crystal & space group & method & average interband contribution to Im(ε) in the 800–2500 nm range \\
\hline
In$_{2}$Ag$_{7}$Sr$_{3}$ & No. 166 & DFT (r2SCAN) & 51 \\
AlAu$_{4}$Ge & No. 15 & DFT (r2SCAN) & 63 \\
Sc3Ag4Ge4 & Immm & DFT (r2SCAN) & 21 \\
HfRhSi & Pnma & DFT (r2SCAN) & 22 \\
ScTi4N6 & Cmcm & DFT (r2SCAN) & 9.0 \\
Ga$_{8}$Mg$_{3}$Sr$_{3}$ & No. 71 & DFT (r2SCAN) & 29 \\
Sn$_{3}$Ni$_{3}$Mg$_{2}$ & No. 193 & DFT (r2SCAN) & 38 \\
Hf3Pd2AuAl3 & P-62m & DFT (r2SCAN) & 35 \\
YLaGeS & No. 160 & r2SCAN+rVV10 & 15 \\
SnY$_{6}$Te$_{2}$Se$_{3}$ & No. 12 & r2SCAN+rVV10 & 16 \\
Bi$_{3}$AuZr$_{5}$ & No. 193 & DFT (r2SCAN) & 37 \\
NiSrSi$_{3}$ & No. 107 & DFT (r2SCAN) & 33 \\
yttrium monobismuthide & No. 194 & r2SCAN+rVV10 & 12 \\
Zn$_{4}$Ag$_{8}$Y & No. 139 & DFT (r2SCAN) & 50 \\
In$_{5}$Ru$_{2}$Zr$_{4}$ & No. 10 & DFT (r2SCAN) & 41 \\
Pt6SnBi & P4/mmm & DFT (r2SCAN) & 23 \\
SnAl$_{5}$Sr$_{4}$Ba & No. 187 & DFT (r2SCAN) & 24 \\
Mg3Au8 & C2/m & DFT (r2SCAN) & 40 \\
Sc$_{5}$BiTe$_{4}$ & No. 71 & r2SCAN+rVV10 & 5.6 \\
Ba2InGaN & P21/m & r2SCAN+rVV10 & 6.5 \\
Ga$_{5}$Ca & No. 139 & DFT (r2SCAN) & 28 \\
CuZr$_{4}$N$_{2}$ & No. 63 & DFT (r2SCAN) & 31 \\
InAg$_{6}$Ba$_{2}$ & No. 164 & DFT (r2SCAN) & 34 \\
AlNb$_{4}$C$_{3}$ MAX phase & - & DFT (r2SCAN) & 20 \\
PtCa$_{2}$ & No. 225 & DFT (r2SCAN) & 27 \\
ordered Y$_{3}$SiTe$_{0.5}$S$_{1.5}$ & No. 12 & DFT (r2SCAN) & 8.7 \\
BiY$_{5}$Sb$_{4}$ & No. 166 & r2SCAN+rVV10 & 8.4 \\
Be$_{2}$YbSi$_{2}$ & No. 129 & DFT (r2SCAN) & 33 \\
W$_{6}$NbTa$_{5}$ & No. 71 & DFT (r2SCAN) & 21 \\
AlCrIr$_{2}$ & No. 123 & DFT (r2SCAN) & 35 \\
W$_{6}$NbZr & No. 123 & DFT (r2SCAN) & 32 \\
Al$_{3}$Ru$_{4}$Ti & No. 139 & DFT (r2SCAN) & 23 \\